Simulation summary

formula  space group  system  method  result
GeSiC3  R3m  -  r2SCAN+rVV10  a-axis length 2.850 Å; unit-cell parameter c 44.70 Å; mass density 4.332 g/cc; nearest-neighbor distance averaged over all atoms 1.767 Å
HfZrSnSe6  P3m1  -  GGA-PBEsol  a-axis length 4.687 Å; unit-cell parameter c 11.51 Å; mass density 6.539 g/cc; nearest-neighbor distance averaged over all atoms 2.729 Å
Sr2LaFe3O9  P-3m1  -  r²SCAN  a-axis length 5.449 Å; unit-cell parameter c 6.668 Å; mass density 6.059 g/cc; nearest-neighbor distance averaged over all atoms 2.080 Å
Ni3In4Sn  P4mm  +2.25% [110] uniaxial strain  r²SCAN  a-axis length 3.152 Å; unit-cell parameter c 14.71 Å; mass density 8.569 g/cc; nearest-neighbor distance averaged over all atoms 2.751 Å; shortest bond length from Sn to its first coordination sphere 2.713 Å; longest Sn–X distance (X = first-shell neighbor) 2.757 Å